First-principles data

[PBEsol+DMFT at 600 K with J = 0.5 eV] LaFeBr in P3̄m1, j: 0.5, double counting: following, kelvin: 600: magnetic ions' share of the states at the poorer edge of the gap by DMFT, taken as 0 if there is no gap or a wide band sets it = 0.0 %